Within HSE06 ΔSCF on r²SCAN geometries, an O atom (neighbours Ga at 1.87 Å (which has 4 O), Zn at 2.00 Å (4 O), In at 2.04 Å (4 O); 2.48 Å from the defect) at an O vacancy (charge +2; the missing O was bonded to 1 In, 1 Ga and 1 Zn; nearest metals In at 2.2 Å, Ga at 2.3 Å, Zn at 2.4 Å, Zn at 3.2 Å and Zn at 3.3 Å) in a-InGaZnO (In:Ga:Zn = 1:1:2) (remark: not checked against measurements; a learned potential made the glass; without the cell's charged background, about 0.2 eV higher per unit of positive charge) is found to have an O 1s binding energy relative to the average for oxygen in the defect-free film of 0.40 eV.

Within HSE06 ΔSCF, an O atom (bonded to 4 In at 2.09 to 2.30 Å; 3.8 Å from the defect's centre; 4.8 Å into the amorphous In2O3 from the interface) at an O vacancy (charge +2; 2.6 Å into the amorphous In2O3 from the interface) in a stack of a-HfO<sub>2</sub>-coated a-In<sub>2</sub>O<sub>3</sub> (remark: atoms' shifts narrowly missed their lab check; one small model of the interface; includes a wider rearrangement of the stack) is found to have an O 1s chemical shift from the average binding energy in the bulk-like region of the amorphous In<sub>2</sub>O<sub>3</sub> in the absence of the defect of 0.99 eV.

An O atom (neighbours In at 2.10 Å (which has 5 O), In at 2.11 Å (6 O), In at 2.11 Å (5 O); 3.02 Å from the defect) at an O vacancy holding one H (charge -1; as H on metal; the missing O was bonded to 2 In and 1 Ga; nearest metals In at 1.9 Å, In at 2.1 Å, Ga at 2.4 Å, Ga at 3.3 Å and Ga at 3.4 Å) in a-InGaZnO (In:Ga:Zn = 3:2:1) was studied in r²SCAN ΔSCF (remark: not checked against measurements; a learned potential made the glass; it may ionize in a larger cell; metals trap two of the electrons, and in HSE06 such forms are almost never as stable as charge +1; without the cell's charged background, about 0.2 eV higher per unit of positive charge), where its O 1s binding energy relative to the average for oxygen in the defect-free film equals -1.04 eV.

An O atom (in CH2O; bonded to H and C, and to Ta of the surface) of reacted HCOOH (split into CH2O (on Ta) and O (on Ta)) on bare θ-TaN(0001), ending in Ta (adsorbate coverage of 1.12 per nm²) was studied in r²SCAN ΔSCF on r²SCAN+rVV10 geometries (remark: not checked against measurements; the surface is metastable, as it has a lower form; other products may be lower), where its O 1s BE shift (adsorbate-free surface WF added, ref. O bound to H and C in HCOOH gas) equals -2.95 eV, its initial-state part of the O 1s shift (relative to O bonded to H and C in gaseous HCOOH, after adding the adsorbate-free surface's work function) equals 1.01 eV and its final-state (screening) part of the O 1s shift (relative to O bonded to H and C in gaseous HCOOH, after adding the adsorbate-free surface's work function) equals -3.96 eV.

An O atom (bonded to 3 La at 2.26 to 2.37 Å; 3.8 Å from the defect's centre; 6.2 Å into the amorphous La2O3 from the interface) at an O vacancy (charge +1; spin moment 1 μB; 3.5 Å into the amorphous La2O3 from the interface) in a stack of a-La<sub>2</sub>O<sub>3</sub>-coated a-HfO<sub>2</sub> was studied in PBEsol ΔSCF on HSE06 geometries (remark: atoms' shifts narrowly missed their lab check; one small model of the interface; the mean of any spin-split line), where its O 1s chemical shift from the average binding energy in the bulk-like region of the amorphous La<sub>2</sub>O<sub>3</sub> in the absence of the defect equals -0.18 eV.

Within HSE06 ΔSCF, an O atom (bonded to 2 Zn at 1.87 to 1.96 Å and 1 In at 2.07 Å; 1.7 Å from the defect's centre; at the interface) at interstitial H (charge +1; 1.7 Å into the amorphous HfO2 from the interface) in a stack of amorphous HfO2 on amorphous InGaZnO4 (remark: atoms' shifts narrowly missed their lab check; one small model of the interface) is found to have a core-level O 1s binding-energy shift (relative to the mean line inside the atom's own layer without the defect) of 0.31 eV.

Within HSE06 ΔSCF, an O atom (bonded to 1 Si at 1.61 Å and 1 Zr at 1.94 Å with an angle of 136°; 2.8 Å from the defect's centre; 0.4 Å into the amorphous SiO2 from the interface) at an O vacancy (charge 0; 0.3 Å into the amorphous ZrO2 from the interface) in a stack of a-ZrO<sub>2</sub>-coated a-SiO<sub>2</sub> (remark: atoms' shifts narrowly missed their lab check; one small model of the interface) is found to have a ΔE<sub>B</sub>(O 1s) relative to the same atom in the defect-free system of -0.14 eV.

Within LAK ΔSCF on r²SCAN geometries, an O atom (of a hydroxyl; neighbours Zn at 2.06 Å (which has 4 O), Zn at 2.14 Å (5 O), Ga at 2.15 Å (5 O); H at 0.970 Å; 0.97 Å from the defect) at interstitial H (charge +1; as a hydroxyl; nearest metals Zn at 2.5 Å, Zn at 2.5 Å, Ga at 2.7 Å, Zn at 2.9 Å and Zn at 3.3 Å) in amorphous GaZnO_x (Ga/Zn = 1/5) (remark: a learned potential made the glass; without the cell's charged background, about 0.2 eV higher per unit of positive charge) is found to have an O 1s binding energy relative to the average for oxygen in the defect-free film of 2.40 eV.

Rh on Mg's site in MgO (Fm-3m) (charge +1, atom: O with 1 Rh at 2.08 Å and 5 Mg at 2.12 to 2.15 Å, 2.1 Å from the defect) was studied in PBEsol ΔSCF on r²SCAN geometries (remark: such values missed their lab check; less sure, as charge may have moved towards the hole), where its change in oxygen 1s binding energy from its perfect-crystal value equals 0.81 eV.

Within r²SCAN ΔSCF, Zr on Y's site next to a vacancy of Y in cubic Y2O3 (Ia-3) (charge -2, on the Y site with 6 O at 2.28 Å and the Y site with 6 O at 2.25 to 2.33 Å, atom: O with 1 Zr at 2.08 Å and 2 Y at 2.18 to 2.19 Å, 2.1 Å from the defect) (remark: such values missed their lab check) is found to have a change in oxygen 1s binding energy from its perfect-crystal value of -0.78 eV, an initial-state O 1s binding-energy shift with respect to the pristine crystal of -0.72 eV and a final-state relaxation contribution to the O 1s BE shift from the perfect-lattice value of -0.06 eV.

Within PBEsol ΔSCF on HSE06 geometries, an O atom (bonded to 2 Si at 1.62 to 1.63 Å with an angle of 168°; 2.2 Å from the defect's centre; 3.1 Å into the amorphous SiO2 from the interface) at an O vacancy (charge 0; 1.0 Å into the amorphous SiO2 from the interface) in a stack of (111)Si/SiO<sub>2</sub> structure (remark: atoms' shifts narrowly missed their lab check; one small model of the interface) is found to have an O 1s chemical shift from the average binding energy in the bulk-like region of the amorphous SiO<sub>2</sub> in the absence of the defect of -0.36 eV, an O 1s binding energy shift due to initial-state effects, relative to the line averaged over the interior of the amorphous SiO<sub>2</sub> before the defect is introduced of 0.24 eV and a final-state contribution to the O 1s core-level shift relative to the mean line inside defect-free amorphous SiO<sub>2</sub> of -0.60 eV.

Within LAK ΔSCF on r²SCAN geometries, an O atom (neighbours Ga at 1.93 Å (which has 4 O), In at 2.22 Å (6 O), Zn at 2.22 Å (4 O), In at 2.34 Å (6 O); 3.91 Å from the defect) at an O vacancy (charge +2; the missing O was bonded to 1 In and 2 Ga; nearest metals In at 1.9 Å, Ga at 2.5 Å, Ga at 2.6 Å, Ga at 3.0 Å and Ga at 3.3 Å) in a-InGaZnO (In:Ga:Zn = 2:3:1) (remark: not checked against measurements; a learned potential made the glass; without the cell's charged background, about 0.2 eV higher per unit of positive charge) is found to have an O 1s binding energy relative to the average for oxygen in the defect-free film of 0.19 eV.

Within HSE06 ΔSCF, an O atom (bonded to 1 Zn at 2.03 Å and 2 In at 2.09 to 2.10 Å; 2.6 Å from the defect's centre; 3.1 Å into the amorphous InGaZnO4 from the interface) at a Ga vacancy with added H (charge 0; 1.3 Å into the amorphous InGaZnO4 from the interface) in a stack of amorphous SiO2 on amorphous InGaZnO4 (model 2) (remark: atoms' shifts narrowly missed their lab check; one small model of the interface; includes a wider rearrangement of the stack; atoms move off their sites) is found to have a ΔE<sub>B</sub>(O 1s) relative to the same atom in the defect-free system of -0.30 eV.

Within r²SCAN ΔSCF, an O atom (of a hydroxyl; neighbours Ga at 1.98 Å (which has 5 O), In at 2.11 Å (6 O), In at 2.22 Å (6 O); H at 1.004 and 2.26 Å; 1.0 Å from the defect) at two interstitial H from a split H2 (charge 0; as one H on metal and a hydroxyl; the metals nearest to either H are In at 1.7 Å, Ga at 2.5 Å, In at 2.7 Å, In at 2.8 Å and In at 3.0 Å) in amorphous InGaO_x (In/Ga = 2/1) (remark: a learned potential made the glass) is found to have an O 1s binding energy relative to the average for oxygen in the defect-free film of 1.83 eV.

An O atom (bonded to 2 Hf at 1.92 to 2.12 Å and 1 Mg at 1.95 Å; bonded to the added Mg; 3.4 Å into the monoclinic HfO2(001) from the electrode's outer plane) at Mg on Hf's site (2.9 Å into the monoclinic HfO2(001) from the electrode's outer plane) in a stack of monoclinic HfO2(001) between Ti3AlC(001) electrodes was studied in r²SCAN ΔSCF (remark: atoms' shifts narrowly missed their lab check; one small model of the interface; the stack's own moments are left out; the shift's zero is unsure by a few tenths of an eV), where its BE(O 1s) − mean BE(O 1s in defect-free monoclinic HfO<sub>2</sub>(001), 3–5.5 Å from the metal) equals -0.69 eV.

An O atom (bonded to 3 Al at 1.79 to 1.94 Å; 6.4 Å from the defect's centre; 2.8 Å into the amorphous Al2O3 from the interface) at an O vacancy with added 2 H (charge 0; 0.2 Å into the Si from the interface) in a stack of (001)Si/Al<sub>2</sub>O<sub>3</sub> structure was studied in PBEsol ΔSCF on HSE06 geometries (remark: atoms' shifts narrowly missed their lab check; one small model of the interface; includes a wider rearrangement of the stack), where its ΔE<sub>B</sub>(O 1s) relative to the same atom in the defect-free system equals 0.06 eV, its O 1s ΔBE, initial-state part (with defect minus without, same atom) equals 0.12 eV and its final-state term of ΔE<sub>B</sub>(O 1s) relative to the same atom in the defect-free model equals -0.06 eV.

Within r²SCAN ΔSCF on r²SCAN+rVV10 geometries, an O atom (in a molecule with no bond to the surface; bonded to H and Si; accepting 2 H bonds from O, donating an H bond to O) of intact adsorbed SiMe3(OH) on α-cristobalite SiO<sub>2</sub> (101) with silanol number α<sub>OH</sub> = 4.9 nm⁻² (single silanols) (adsorbate coverage of 0.61 per nm²) (remark: not checked against measurements) is found to have a core-level O 1s binding-energy shift (relative to O bonded to H and Si in gaseous SiMe3(OH)) of -0.07 eV, an initial-state part of the O 1s shift (relative to O bonded to H and Si in gaseous SiMe3(OH)) of 1.11 eV and a final-state (screening) part of the O 1s shift (relative to O bonded to H and Si in gaseous SiMe3(OH)) of -1.18 eV.

Within LAK ΔSCF on r²SCAN geometries, an O atom (bonded to 3 Al at 1.76 to 1.83 Å; 2.5 Å from the defect's centre; 3.3 Å into the amorphous Al2O3 from the electrode's outer plane) at an O vacancy (3.7 Å into the amorphous Al2O3 from the electrode's outer plane) in a stack of metal-insulator-metal stack (amorphous Al<sub>2</sub>O<sub>3</sub>, Mo(110) electrodes, O excess of 6.2 atoms/nm²) (remark: atoms' shifts narrowly missed their lab check; one small model of the interface; the stack has a lower, rebuilt form) is found to have a ΔE<sub>B</sub>(O 1s) relative to the same atom in the defect-free system of -0.14 eV.

Within PBEsol ΔSCF on r²SCAN geometries, the Si-vacancy pair (SiLa–VO) in hexagonal lanthanum oxide (charge +1, on the O site with 4 La at 2.37 to 2.45 Å, atom: O with 1 Si at 1.71 Å and 3 La at 2.57 to 2.68 Å, 1.7 Å from the defect) (remark: such values missed their lab check) is found to have a ΔE<sub>B</sub>(O 1s) relative to the same site in the perfect lattice of 0.65 eV and a ΔE<sub>B</sub>(O 1s) relative to the perfect-crystal O site average of 0.78 eV.

Within HSE06 ΔSCF on r²SCAN+rVV10 geometries, an O atom (in C6H15O3Ti; bonded to C and Ti; one of 2 alike) of the adsorbed product of the step O-Ti(OiPr)3* + H2O → O-Ti(OH)(OiPr)2* + iPrOH (earlier: Ti(OiPr)4 binds at O-H and loses OiPr as iPrOH) on amorphous Ta2O5 with 4.7 OH per nm² (coverage 0.79 per nm²) (remark: not checked against measurements; one small patch, and a learned potential made the glass; the surface is metastable, as it has a lower form; the product may have lower forms) is found to have an O 1s binding energy shift referenced to the O bonded to C and Ti in gas-phase TTIP of -0.80 eV.

Within PBEsol ΔSCF on HSE06 geometries, an O atom (bonded to 3 Si at 1.89 to 1.92 Å; 0.3 Å from the defect's centre; 0.9 Å into the 4H-SiC from the interface at the Si face (0001) of 4H-SiC) at a C vacancy (charge +2; 1.3 Å into the 4H-SiC from the interface at the Si face (0001) of 4H-SiC) in a stack of SiO<sub>2</sub> on 4H-SiC(0001) and (000-1) (remark: atoms' shifts narrowly missed their lab check; one small model of the interface; atoms move off their sites; includes this model's interface dipole) is found to have an O 1s chemical shift from the average binding energy in the bulk-like region of the amorphous SiO<sub>2</sub> in the absence of the defect of 1.41 eV, an O 1s binding energy shift due to initial-state effects, relative to the line averaged over the interior of the amorphous SiO<sub>2</sub> before the defect is introduced of 3.26 eV and a final-state contribution to the O 1s core-level shift relative to the mean line inside defect-free amorphous SiO<sub>2</sub> of -1.85 eV.

An O atom (neighbours Ga at 1.87 Å (which has 4 O), Ga at 1.90 Å (5 O), Ga at 1.96 Å (4 O); 2.37 Å from the defect) at interstitial H (charge -1; as H on metal; nearest metals Ga at 1.7 Å, Ga at 1.9 Å, Ga at 2.8 Å, Ga at 3.2 Å and Ga at 3.3 Å) in a-Ga<sub>2</sub>O<sub>3</sub> was studied in r²SCAN ΔSCF (remark: not checked against measurements; a learned potential made the glass; usually not the lowest form at this charge; without the cell's charged background, about 0.2 eV higher per unit of positive charge), where its O 1s binding energy relative to the average for oxygen in the defect-free film equals -0.93 eV.

Within HSE06 ΔSCF on r²SCAN geometries, an O atom (of a hydroxyl; neighbours Zn at 2.06 Å (which has 4 O), Zn at 2.31 Å (5 O), In at 2.42 Å (6 O); H at 0.971 Å; 0.97 Å from the defect) at an O vacancy holding two H (charge +2; as one H on metal and a hydroxyl; the missing O was bonded to 4 Zn; nearest metals Zn at 1.9 Å, Zn at 1.9 Å, Zn at 2.0 Å, Zn at 2.0 Å and Ga at 3.6 Å) in a-InGaZnO (In:Ga:Zn = 5:1:6) (remark: a learned potential made the glass; without the cell's charged background, about 0.2 eV higher per unit of positive charge) is found to have an O 1s binding energy relative to the average for oxygen in the defect-free film of 1.48 eV.

Within HSE06 ΔSCF, an O atom (bonded to 4 Hf at 2.04 to 2.41 Å; 2.6 Å from the defect's centre; 3.4 Å into the amorphous HfO2 from the interface) at an O vacancy (charge 0; 2.7 Å into the amorphous HfO2 from the interface) in a stack of HfO2 on Si(001) (remark: atoms' shifts narrowly missed their lab check; one small model of the interface) is found to have a ΔE<sub>B</sub>(O 1s) relative to the same atom in the defect-free system of -0.01 eV.

An O atom (neighbours Zn at 1.84 Å (which has 3 O), Zn at 1.94 Å (4 O), Zn at 1.96 Å (4 O), Zn at 2.24 Å (4 O); 3.4 Å from the defect) at an O vacancy holding one H (charge +1; as H on metal; the missing O was bonded to 4 Zn; nearest metals Zn at 1.9 Å, Zn at 2.0 Å, Zn at 2.1 Å, Zn at 2.7 Å and Zn at 3.4 Å) in amorphous InZnO_x (In/Zn = 1/3) was studied in HSE06 ΔSCF on r²SCAN geometries (remark: not checked against measurements; a learned potential made the glass; without the cell's charged background, about 0.2 eV higher per unit of positive charge), where its O 1s binding energy relative to the average for oxygen in the defect-free film equals 0.38 eV.

Within r²SCAN ΔSCF, the C-Sc pair (CO–ScHf) in HfZrO<sub>4</sub> (HZO) (Pc, #7) (polar orthorhombic phase, Hf and Zr in alternate (001) planes, charge -1, on the O site with 2 Hf at 2.04 to 2.13 Å and 1 Zr at 2.17 Å, atom: O with 1 C at 1.53 Å, 1 Sc at 2.07 Å, 1 Zr at 2.11 Å and 1 Hf at 2.77 Å, 1.5 Å from the defect) (remark: such values missed their lab check) is found to have a ΔE<sub>B</sub>(O 1s) relative to the same site in the perfect lattice of 0.96 eV, a ΔE<sub>B</sub>(O 1s) relative to the perfect-crystal O site average of 0.74 eV, an initial-state component of the oxygen 1s XPS chemical shift, referenced to the same crystallographic site in the defect-free host of 1.09 eV and a screening contribution to the O 1s binding-energy shift with respect to the corresponding site in the pristine crystal of -0.13 eV.

An O atom (neighbours Zn at 2.04 Å (which has 5 O), In at 2.07 Å (4 O), In at 2.12 Å (5 O), Zn at 2.14 Å (5 O); 2.73 Å from the defect) at an O vacancy (charge 0; the missing O was bonded to 2 In and 1 Zn; nearest metals In at 1.7 Å, In at 2.2 Å, Zn at 2.4 Å, In at 3.0 Å and In at 3.1 Å) in a-InGaZnO (In:Ga:Zn = 2:1:3) was studied in LAK ΔSCF on r²SCAN geometries (remark: not checked against measurements; a learned potential made the glass), where its O 1s binding energy relative to the average for oxygen in the defect-free film equals -0.19 eV.

Within HSE06 ΔSCF on r²SCAN geometries, an O atom (neighbours Ga at 1.83 Å (which has 4 O), Ga at 1.83 Å (4 O), Zn at 1.95 Å (4 O)) in amorphous GaZnO_x (Ga/Zn = 1/1) (melt-quench model no. 5, without defects) (remark: not checked against measurements; a learned potential made the glass) is found to have an O 1s binding energy relative to the average for oxygen in the defect-free film of 0.24 eV.

Within HSE06 ΔSCF on r²SCAN geometries, the O atom (of those within 4 Å) whose 1s level changes most at an O vacancy (charge +2) in a-InGaZnO (In:Ga:Zn = 1:3:2) (remark: not checked against measurements; a learned potential made the glass; without the cell's charged background, about 0.2 eV higher per unit of positive charge; some sites include a lasting rearrangement of the glass) is found to have an O 1s core-level shift (CLS) averaged over the 6 sites with 1 In, 2 Ga and 1 Zn as bonded neighbours, referenced to the mean O binding energy in the defect-free film of 0.67 eV, an O 1s core-level shift (CLS) averaged over the 3 sites with 1 In, 1 Ga and 1 Zn as bonded neighbours, referenced to the mean O binding energy in the defect-free film of -0.06 eV and an O 1s core-level shift (CLS) averaged over the 3 sites with 1 In, 1 Ga and 2 Zn as bonded neighbours, referenced to the mean O binding energy in the defect-free film of 0.63 eV.

Within HSE06 ΔSCF, an O atom (bonded to 1 H at 1.02 Å and 1 N at 1.36 Å with an angle of 106°; bonded to the added H and N; 3.6 Å into the amorphous InGaZnO4 from the interface) at N on O's site with added H (charge +5; spin moment 1 μB; 3.7 Å into the amorphous InGaZnO4 from the interface) in a stack of a-Al<sub>2</sub>O<sub>3</sub>-coated a-InGaZnO<sub>4</sub> (remark: atoms' shifts narrowly missed their lab check; one small model of the interface; the mean of any spin-split line; includes a wider rearrangement of the stack; an unsure alignment; atoms move off their sites) is found to have a ΔE<sub>B</sub>(O 1s) relative to the same atom in the defect-free system of 3.62 eV.

Within LAK ΔSCF on r²SCAN geometries, an O atom (of a hydroxyl; neighbours In at 2.20 Å (which has 5 O), In at 2.27 Å (4 O), In at 2.27 Å (6 O); H at 1.028 Å; 1.03 Å from the defect) at interstitial H (charge -1; as a hydroxyl; nearest metals In at 2.5 Å, In at 2.6 Å, In at 2.8 Å, In at 2.9 Å and In at 3.3 Å) in amorphous In2O3 (remark: a learned potential made the glass; it may ionize in a larger cell; metals trap two of the electrons, and in HSE06 such forms are almost never as stable as charge +1; without the cell's charged background, about 0.2 eV higher per unit of positive charge) is found to have an O 1s binding energy relative to the average for oxygen in the defect-free film of 0.91 eV.

Within r²SCAN ΔSCF, an O atom (of a hydroxyl; neighbours In at 2.17 Å (which has 5 O), In at 2.33 Å (6 O), In at 2.34 Å (5 O); H at 0.970 Å; 0.97 Å from the defect) at interstitial H (charge +1; as a hydroxyl; nearest metals In at 2.5 Å, In at 2.5 Å, In at 2.6 Å, In at 2.7 Å and In at 3.5 Å) in amorphous InZnO_x (In/Zn = 1/2) (remark: a learned potential made the glass; includes a lasting rearrangement of the glass; without the cell's charged background, about 0.2 eV higher per unit of positive charge) is found to have an O 1s binding energy relative to the average for oxygen in the defect-free film of 1.79 eV.